According to HSE06, Li2InNiF8 (Cmmm, orthorhombic) (at a pressure of 6 GPa) has a d_max from Ni to its first coordination shell of 1.910 Å and a volume change of -7.496 %.

At the r2SCAN level, Ru2PtPdNi4 (Pmm2, orthorhombic) ((010) in-plane biaxial strain of +1%) shows a d_max from Ni to its first coordination shell of 2.703 Å and a strain perpendicular to the (010) plane of -1.212 %.

According to r2SCAN, Ti3Ni4Ge4 (Immm, orthorhombic) (at a pressure of 3 GPa) has a d_max from Ni to its first coordination shell of 2.758 Å and a volume change of -1.690 %.

At the r2SCAN level, MnNi5Cu6 (Immm, orthorhombic) (at a pressure of 9 GPa) shows a d_max from Ni to its first coordination shell of 2.512 Å and a volume change of -4.419 %.

At the r2SCAN level, NiAl3 (Pmmm, orthorhombic) ((001) in-plane biaxial strain of -1.6%) shows a d_max from Ni to its first coordination shell of 2.789 Å and a strain perpendicular to the (001) plane of 2.444 %.

At the r2SCAN level, Ru3Ni (Pmm2, orthorhombic) shows a d_max from Ni to its first coordination shell of 2.694 Å.

At the r2SCAN level, Pd6MnNiS8 (P2/m, monoclinic) (uniaxially strained by -0.5% along [100]) shows a d_max from Ni to its first coordination shell of 2.204 Å and a ⟨ε⊥⟩ of 0.168 %.

At the r2SCAN level, HfCoNiSi2 (Cccm, orthorhombic) ((001) in-plane biaxial strain of -1.2%) shows a d_max from Ni to its first coordination shell of 2.232 Å and a strain perpendicular to the (001) plane of 0.877 %.

According to r2SCAN, TaNi3 (Pmmn) has a d_max from Ni to its first coordination shell of 2.680 Å.

According to r2SCAN, Ti2Pd3NiGe3 (Amm2) (-1.5% biaxial strain in the (001) plane) has a d_max from Ni to its first coordination shell of 2.506 Å and a strain perpendicular to the (001) plane of 1.509 %.

According to r2SCAN, ordered Hf0.5Zr0.5Ni4As2 (Cmmm, orthorhombic) has a d_max from Ni to its first coordination shell of 2.588 Å.

At the r2SCAN level, HfTiPt3Ni3 (Fmmm, orthorhombic) shows a d_max from Ni to its first coordination shell of 2.763 Å.

According to r2SCAN, Hf2Co3Ni4 (C2/m, monoclinic) ((010) in-plane biaxial strain of -0.8%) has a d_max from Ni to its first coordination shell of 2.760 Å and a strain perpendicular to the (010) plane of 0.696 %.

According to r2SCAN, NiCuAl (Imma, orthorhombic) (at a pressure of 6 GPa) has a d_max from Ni to its first coordination shell of 2.386 Å and a volume change of -3.296 %.

According to PBEsol, MnCoPd2Ni2 (P2/m) (+1.5% uniaxial strain along [010]) has a d_max from Ni to its first coordination shell of 2.931 Å and a ⟨ε⊥⟩ of -0.520 %.

At the PBEsol level, Co4Ni (Immm, orthorhombic) shows a d_max from Ni to its first coordination shell of 2.460 Å.

At the PBEsol level, FeCoNi6 (Cmcm, orthorhombic) ((010) in-plane biaxial strain of +1%) shows a d_max from Ni to its first coordination shell of 2.514 Å and a strain perpendicular to the (010) plane of -1.170 %.

According to r2SCAN, Ni2AgCu2Al5 (C2/m, monoclinic) ((010) in-plane biaxial strain of +1.2%) has a d_max from Ni to its first coordination shell of 2.807 Å and a strain perpendicular to the (010) plane of -0.749 %.

According to r2SCAN, ordered MgNi5As1.5P0.5 (C2, monoclinic) ((010) in-plane biaxial strain of +1.5%) has a d_max from Ni to its first coordination shell of 2.744 Å and a strain perpendicular to the (010) plane of -1.650 %.

According to r2SCAN, ordered Hf2NiAs0.75P0.25 (Cm, monoclinic) ((001) in-plane biaxial strain of +1.5%) has a d_max from Ni to its first coordination shell of 2.993 Å and a strain perpendicular to the (001) plane of -1.350 %.

According to r²SCAN+D3(BJ), ordered NiSe1.5S0.5 (C2/m, monoclinic) ((010) in-plane biaxial strain of +1.5%) has a d_max from Ni to its first coordination shell of 2.410 Å and a strain perpendicular to the (010) plane of -0.746 %.

At the r2SCAN level, IrNi3Ge2Si2 (Pm) (-2.4% uniaxial strain along [001]) shows a d_max from Ni to its first coordination shell of 2.807 Å and a ⟨ε⊥⟩ of 0.770 %.

According to r2SCAN, Pt3Ni2CuAl6 (Cmmm, orthorhombic) ((001) in-plane biaxial strain of -0.75%) has a d_max from Ni to its first coordination shell of 3.217 Å and a strain perpendicular to the (001) plane of 1.331 %.

At the r²SCAN+D3(BJ) level, C8H5NiS5 (P21) (at 3 GPa) shows a d_max from Ni to its first coordination shell of 2.120 Å and a volume change of -13.47 %.

At the PBEsol level, Mn4FeNi3 (Pmmm, orthorhombic) (uniaxially strained by -1% along [010]) shows a d_max from Ni to its first coordination shell of 2.937 Å and a ⟨ε⊥⟩ of 0.326 %.

At the PBEsol level, Mn3Fe2Ni2 (Imm2) (at 15 GPa) (remark: doubtful) shows a d_max from Ni to its first coordination shell of 2.433 Å and a volume change of -6.850 %.

According to r2SCAN, LaNiSn2 (Cmcm, orthorhombic) ((001) in-plane biaxial strain of +1.6%) has a d_max from Ni to its first coordination shell of 2.622 Å and a strain perpendicular to the (001) plane of -1.167 %.

According to r2SCAN, NiAg8In5 (Amm2) (at 20 GPa) has a d_max from Ni to its first coordination shell of 2.940 Å and a volume change of -14.00 %.

At the r2SCAN level, orthorhombic NiGe (Pnma, orthorhombic) ((001) in-plane biaxial strain of +2%) shows a d_max from Ni to its first coordination shell of 2.799 Å and a strain perpendicular to the (001) plane of -1.958 %.

According to r2SCAN, Sc2Ni2Ge3 (Cmcm, orthorhombic) ((001) in-plane biaxial strain of -1.5%) has a d_max from Ni to its first coordination shell of 2.874 Å and a strain perpendicular to the (001) plane of 1.030 %.

At the PBEsol level, Cr5NiTe8 (P2/m, monoclinic) ((001) in-plane biaxial strain of -1.5%) shows a d_max from Ni to its first coordination shell of 2.976 Å and a strain perpendicular to the (001) plane of 1.564 %.

At the r2SCAN level, ordered Ta0.25Nb0.75Ni2Cu (Fmm2, orthorhombic) (at a pressure of 2.5 GPa) shows a d_max from Ni to its first coordination shell of 2.634 Å and a volume change of -1.126 %.